Computed values

wurtzite GaN (P63mc), B on Ga's site next to Sc on Ga's site, charge +1, Cs symmetry, local vibrational mode: the highest of 8, mainly a stretch of N-B / PBEsol at r2SCAN's lattice / harm. freq.: 994 cm^-1
α-cristobalite SiO2(101) with 4.9 single silanols per nm², loss peak (mostly the O-H stretch of weakly hydrogen-bonded OH bonded to Si) in the infrared difference spectrum (after less before, reacting groups only, field normal to the surface, 20 cm-1 line width) of the step O-Ru(C5H5)(CO)2* + H2O → O-Ru(OH)(CO)2* + CpH (earlier: RuCpEt(CO)2 binds at O-H and loses Et as C2H6), 1.6 nm² cell / r2SCAN+rVV10 (remark: such values missed their lab check in r2SCAN+rVV10; the product may have lower forms) / harm. freq.: 3826 cm^-1
Si0.5Ge0.5(100), with OH on each dimer's Si and H on its Ge, on alternate sides of the row, band of the bend of OH bonded to Si (mixed with the Si-O stretch of OH bonded to Si; motion of the slab's own bonds; one mode per cell) at the reacting site before the step O-H* + SiMe3(NMe2) → O-SiMe3* + HNMe2, 1.2 nm² cell / rev-vdW-DF2 (remark: one random arrangement of the alloy) / harm. freq.: 858 cm^-1
wurtzite ZnO, Ag_Zn–Li_i complex, charge 0, Cs symmetry, local vibrational mode: the 3rd highest of 6, in a phonon gap / RPBE at r2SCAN's lattice (remark: its lab check passed, but had no case like this) / harm. freq.: 361 cm^-1
bare ruthenium (0001) substrate, band of the rock of CH3 bonded to N (mixed with the antisymmetric N-C stretch of CH3 bonded to N; the 3rd highest in wavenumber of 4 such; one mode per cell) at the reacting site after the step Hf(NMe2)4 → Hf(NMe2)3* + NMe2*, 1.0 nm² cell / PBEsol (remark: such values missed their lab check in r2SCAN+rVV10; the product may have lower forms) / harm. freq.: 1005 cm^-1
clean p(2×2)-reconstructed Ge(100) surface with asymmetric dimers, band of the Ge-Cl stretch of Cl bonded to Ge (one mode per cell) at the reacting site before the step MoO2Cl* → MoO2* + Cl* (earlier: MoO2Cl2 dissociates at its bond to Cl), 1.3 nm² cell / rev-vdW-DF2 / harm. freq.: 352 cm^-1
NH2/H-terminated AlN(10-10) (one NH2 on each surface Al, one H on each surface N), band of the symmetric N-H stretch of hydrogen-bonded NH2 bonded to Al and Hf (one mode per cell) at the reacting site after the step N-H* + N-Hf(NH2)3* → (N)2Hf(NH2)2* + NH3 (earlier: HfCl4 binds at N-H and loses Cl as HCl, then NH3 replaces the grafted group's Cl with NH2, releasing HCl (three times)), 0.9 nm² cell / r2SCAN+rVV10 (remark: the product may have lower forms) / harm. freq.: 3291 cm^-1 / harmonic vibrational frequency upon H-to-D isotopic substitution: 2378 cm^-1
4H-SiC, C on the Si site complexed with a vanadium dopant on a Si site, 4H polytype, charge -1, C1 symmetry, local vibrational mode: the 2nd highest of 5 found about its light atoms, mostly of atoms other than the defect's C, in a phonon gap / RPBE at r2SCAN's lattice (remark: its lab check passed, but had no case like this; the defect has a further local mode, which wasn't calculated) / harmonic vibrational frequency (96-site supercell, single k-point): 700 cm^-1
hydroxylated α-Al2O3(0001) slab bearing 15.3 bridging OH per square nanometer of surface, band of the Al-O stretch of OH bonded to two Al (3 modes per cell) at the reacting site after the step O-H* + HfI4 → O-HfI3* + HI, 1.4 nm² cell / r2SCAN+rVV10 (remark: such values missed their lab check in r2SCAN+rVV10; the product may have lower forms; less sure, as it couples to atoms that were held) / harmonic vibrational frequency (intensity-weighted average): 689 cm^-1 / harmonic vibrational frequency upon H-to-D isotopic substitution: 661 cm^-1
zinc-blende GaAs (F-43m), Ga on As's site next to Si on As's site, charge -1, Cs symmetry, local vibrational mode: the 2nd highest of 3 / RPBE at r2SCAN's lattice (remark: the structure may be metastable in r2SCAN) / harmonic vibrational frequency (64-site supercell, single k-point): 375 cm^-1
Si(100)-(2×1), with one H on each dimer atom, band of the antisymmetric deformation of CH3 bonded to O (mixed with the antisymmetric deformation of CH3 bonded to C; umbrella of CH3 bonded to O; 2 modes per cell) at the reacting site after the step Si-H* + Hf(MeCp)2Me(OMe) → Si-Hf(MeCp)2(OMe)* + CH4, 1.2 nm² cell / r2SCAN+rVV10 (remark: the product may have lower forms) / harmonic vibrational frequency (intensity-weighted average): 1464 cm^-1 / harmonic vibrational frequency upon H-to-D isotopic substitution: 1053 cm^-1
aminated monoclinic HfO2(001), with 3.8 bridging NH2 and 3.8 bridging OH per nm², band of the bend of NH bonded to two Hf and Mo (the lower in wavenumber of 2 such; one mode per cell) at the reacting site after the step N-H* + MoO2Cl2 → N-MoO2Cl* + HCl, 1.1 nm² cell / r2SCAN+rVV10 (remark: such values missed their lab check in r2SCAN+rVV10; the product may have lower forms) / harm. freq.: 707 cm^-1